r2SCAN gives Ca2Pt2In (space group No. 15) a mean distance from Pt to its 10 nearest neighbours of 2.993 Å.